First-principles data

| Formula | System | Theory | Remark | Infrared band strength per cell for out-of-plane polarisation [km/mol] |
|---|---|---|---|---|
| OH-terminated α-cristobalite SiO$_{2}$(101) with 4.9 single Si-OH groups per nm² | band of the Hf-N stretch of N bonded to two C and Hf (mixed with the rock of CH3 bonded to N; symmetric N-C stretch of CH3 bonded to N; one mode per cell) at the reacting site after the step O-H* + HfCp(NMe2)3 → O-Hf(NMe2)3* + CpH, simulation cell of 1.6 nm² | PBEsol | not checked against measurements; the product may have lower forms | 10 |